Computed values

Sb2SeTe2, free-standing 2D crystal, uniaxial ε = -0.5% along the shortest lattice translation | HSE06@PBE | calculated band gap: 1.15 eV
MoWO5 [Pmc21] | PBEsol | energy of formation: -1.94 eV per atom